Computed values

## Pb3S2Br2 (C2/m, no. 12)
rSCAN results
electron band mass: 0.33 m_0